Calculated properties

crystal & symmetry & system & functional & remark & top zone-centre optical mode [cm^-1] \\
\hline
tetragonal Ag4 Pd4 Pt1 & I4/mmm & ε = +2% along [001], all other strain components zero & PET-OMat-S (machine-learned potential) & without LO-TO splitting & 162 \\
cubic Hg1 Sr1 & Pm$\bar{3}$m & - & PET-OMAD-S (machine-learned potential) & without LO-TO splitting & 90 \\
trigonal F6 Li1 Rb1 Zn1 & P312 & in the RbLiHgF$_{6}$ lattice & HSE03 & without LO-TO splitting & 447 \\
monoclinic ordered Cs$_{1.5}$Rb$_{0.5}$AuSb & Pm & - & PBEsol & without LO-TO splitting & 177 \\
cubic Hf1 Pd3 & Pm$\bar{3}$m & - & LDA & without LO-TO splitting & 212 \\
monoclinic B1 Co2 & C2/m & - & r²SCAN & without LO-TO splitting & 723 \\
rhombohedral ordered In$_{0.2}$Ga$_{0.8}$N & R3m & - & PBEsol & without LO-TO splitting & 717 \\
Sn3Si2Ge & Imm2 & - & PBE0-1/3 & without LO-TO splitting & 402 \\
trigonal I6 Mn1 Sr2 & P$\bar{3}$1m & - & rVV10 & without LO-TO splitting & 145 \\
tetragonal Cu8 Ru1 & I4/mmm & under an applied pressure of 3 GPa & r²SCAN & without LO-TO splitting & 245 \\
rhombohedral F6 Ni1 Pd1 & R$\bar{3}$ & shear strain of +1.5% between the [0001] and [11$\bar{2}$0] directions & HSE06 & without LO-TO splitting & 603 \\
orthorhombic ordered PbGe$_{0.25}$Sn$_{0.75}$ & Cmm2 & - & SevenNet-0 (machine-learned potential) & without LO-TO splitting & 178 \\
monoclinic As1 Ga1 In2 P2 & Cm & - & PBEsol & without LO-TO splitting & 336 \\
Pd2Sn3 & P-3m1 & - & SG4 & without LO-TO splitting & 145 \\
cubic Rh3 Sb1 & Pm$\bar{3}$m & biaxially strained by -1.2% in the (001) plane & HSE06 & without LO-TO splitting & 255 \\
rhombohedral Hg1 In4 S1 Sb4 & R3m & - & PBEsol & without LO-TO splitting & 292 \\
Ga2NP & R3m & -1.5% biaxial strain in the (0001) plane & PBEsol & without LO-TO splitting & 622 \\
TaNbCo3Cu & R3m & - & PET-OMat-S (machine-learned potential) & without LO-TO splitting & 377 \\
rhombohedral Au1 Bi2 Ga1 & R3m & - & PET-MAD-S 1.6 (machine-learned potential) & without LO-TO splitting & 176 \\
alpha-Al$_{4}$SiC$_{4}$ & - & uniaxial strain ε = +1% along [1$\bar{1}$00] & r²SCAN & without LO-TO splitting & 915 \\
tetragonal Al2 Nb3 & P4/mbm & - & PBEsol & without LO-TO splitting & 476 \\
MgZnIn2F6 & Fm-3m & - & PET-MAD-S 1.6 (machine-learned potential) & without LO-TO splitting & 450 \\
KGeSb & P63mc & - & PET-OMAD-S (machine-learned potential) & without LO-TO splitting & 212 \\
triclinic As1 F6 O2 P1 & P$\bar{1}$ & - & HSE06+D3(BJ) & without LO-TO splitting & 1231 \\